At the rev-vdW-DF2 level, Sc(CH3CH(CH2)CH3)Cp2 adsorbed on Al/Sc-terminated Al3Sc(111) (remark: a pose with a barely broken bond is lower; some starts fell apart, so it may be short-lived) shows an intramolecular Sc–H bond length of the adsorbed species of 2.17 Å and a d_max(C-C) within the adsorbate of 1.54 Å.